Task: estimate the harmonic transition-state theory on RPBE//rev-vdW-DF2 result for the reaction Ir(C2H4)2(acac)* → Ir(C2H4)2* + acac* on Ir(211) precovered with 4.4 Al per nm² (1.82 nm² cell, acac: acetylacetonate) (remark: an adsorbed state may be short-lived; the barrier may be far too high, as the path may not begin at the reactant's lowest pose; no saddle was found on the path; may be too fast, as any rise to the separated fragments isn't counted).
Answer: log10(k1/s⁻¹), forward step, T = 200 °C 13.0, log10(k1/s⁻¹), forward step, T = 300 °C 13.1 and log10(k1/s⁻¹), forward step, T = 400 °C 13.1